a-Ga-Zn-O (cation ratio Ga:Zn = 1:1), O atom (bonded to 1 Ga and 2 Zn; 3.71 Å from the defect) at an O vacancy holding two H (charge 0; as two H on metals; the missing O was bonded to 2 Ga and 1 Zn; nearest metals Ga at 1.8 Å, Ga at 2.1 Å, Zn at 2.1 Å, Ga at 3.5 Å and Zn at 3.7 Å)
functional: DFT-r2SCAN
remark: not checked against measurements; a learned potential made the glass; with the core hole its sign may differ
initial-state O 1s binding-energy shift (relative to its element's mean in the defect-free film): -0.54 eV
initial-state O 1s binding-energy shift (relative to the same atom without the defect): -0.04 eV

a-In-Zn-O (cation ratio In:Zn = 1:5), O atom (bonded to 2 In and 2 Zn; 3.45 Å from the defect) at an O vacancy with one H 2.2 Å away (charge -1; as H on metal; the missing O was bonded to 4 Zn; the metals nearest to the vacant site are Zn at 1.6 Å, Zn at 1.6 Å, Zn at 1.9 Å, Zn at 2.3 Å and Zn at 3.4 Å)
functional: DFT-r2SCAN
remark: not checked against measurements; a learned potential made the glass; it may ionize in a larger cell; metals trap two of the electrons, and in HSE06 such forms are almost never as stable as charge +1; without the cell's charged background, about 0.2 eV higher per unit of positive charge; with the core hole its sign may differ
initial-state O 1s binding-energy shift (relative to its element's mean in the defect-free film): 0.02 eV
initial-state O 1s binding-energy shift (relative to the same atom without the defect): -0.15 eV

a-In-Zn-O (cation ratio In:Zn = 5:1), O atom (bonded to 3 In; 3.40 Å from the defect) at an O vacancy holding two H (charge 0; as two H on metals; the missing O was bonded to 2 In and 1 Zn; nearest metals Zn at 2.0 Å, In at 2.2 Å, In at 2.5 Å, Zn at 2.7 Å and In at 3.5 Å)
functional: DFT-r2SCAN
remark: not checked against measurements; a learned potential made the glass; includes a lasting rearrangement of the glass; with the core hole its sign may differ
initial-state O 1s binding-energy shift (relative to its element's mean in the defect-free film): -0.59 eV
initial-state O 1s binding-energy shift (relative to the same atom without the defect): -0.10 eV

a-Ga-Zn-O (cation ratio Ga:Zn = 1:5), O atom (neighbours Zn at 1.93 Å (which has 4 O), Zn at 1.93 Å (4 O), Zn at 1.93 Å (4 O); 3.76 Å from the defect) at an O vacancy holding one H (charge +1; as H on metal; the missing O was bonded to 1 Ga and 2 Zn; nearest metals Ga at 1.7 Å, Zn at 1.9 Å, Zn at 2.1 Å, Ga at 3.2 Å and Zn at 3.2 Å)
functional: DFT-r2SCAN
remark: not checked against measurements; a learned potential made the glass; without the cell's charged background, about 0.2 eV higher per unit of positive charge; with the core hole its sign may differ
initial-state O 1s binding-energy shift (relative to its element's mean in the defect-free film): -0.41 eV
initial-state O 1s binding-energy shift (relative to the same atom without the defect): -0.48 eV